First-principles data

ordered Zr0.75Ti0.25N (No. 12)
functional: r²SCAN
K0: 262 GPa

orthorhombic perovskite NdRuO3
functional: r²SCAN
K0: 200 GPa

K4Cu3Zn4Ge3As13 (No. 146)
functional: r²SCAN
K0: 59 GPa

TiOS (No. 198)
functional: r²SCAN+U
K0: 152 GPa

TiPdSn (No. 115)
functional: GGA-PBEsol
K0: 132 GPa

Sc5MgB4N4 (No. 166)
functional: r²SCAN
K0: 180 GPa

LiSiB6 (No. 64)
functional: r²SCAN+rVV10
K0: 170 GPa

ScTiN2 (I41/amd)
functional: r²SCAN
K0: 252 GPa

K3Ba4AgHf4Ta4O24 (No. 215)
functional: r²SCAN
K0: 187 GPa

Hf4Ni4Ga2SbAs (No. 5)
functional: r²SCAN
K0: 147 GPa

Bi4Fe3CrO12 (No. 1)
functional: r²SCAN
K0: 87 GPa

Nb2ZnN (No. 194)
functional: GGA-PBEsol
K0: 181 GPa

Hg2Hf7O16 (No. 148)
functional: r²SCAN
K0: 198 GPa

Sr2CaP2 (No. 36)
functional: r²SCAN+rVV10
K0: 41 GPa

HfSnO4 (Pc)
functional: r²SCAN
K0: 180 GPa

Pd4BH2 (No. 65)
functional: r²SCAN
K0: 167 GPa